crystal  symmetry  system  experimental value  theory  E_vac − E_VBM [eV]
RbCuSc2Zr2F16  P-1, no. 2  (100) surface plane  -  r2SCAN  4.99
KSc2AsS2  P-3m1, no. 164  (01-12) surface plane  -  r2SCAN+rVV10  4.10
Ti5Re2O14  P2_1/c, no. 14  (21-1) surface plane  -  r2SCAN  5.66
NaCrTiO4  Pmmn, no. 59  (010) surface plane  -  r2SCAN  2.32
TlScO3  Ibca, no. 73  (111) surface plane  -  r2SCAN  6.19
Y2Mg2Si2Te  R-3m  (01-15) surface  -  r2SCAN+rVV10  3.89
Mg4Zn2As2Te3  R-3m, no. 166  (10-17) surface plane  -  r2SCAN+rVV10  4.19
ThSnTe3  Pnma, no. 62  (001) surface plane  -  r2SCAN+rVV10  5.50
CuReO4  Pbcn, no. 60  (010) surface plane  -  r2SCAN+U+rVV10  5.81
CdGeN2  Pna21  (100) surface  -  r2SCAN  5.35
Sr2RuTaO6  P2_1/c, no. 14  (010) surface plane  -  r2SCAN  4.42
SiC  Pnnm  (100) surface  SiC (cubic, F-43m): ionisation energy = 7 eV (photoemission threshold)  r2SCAN  5.72